Calculated properties

Ag$_2$HgSiSe$_3$Te in Cm, monoclinic, +1.5% biaxial strain in the (010) plane, other dimensions held by hybrid DFT (HSE06) -> computed lowest direct bandgap 0.814 eV, strain energy E$_s$ 3.904 meV per atom, mean in-plane normal stress in the tension-positive convention 1.559 GPa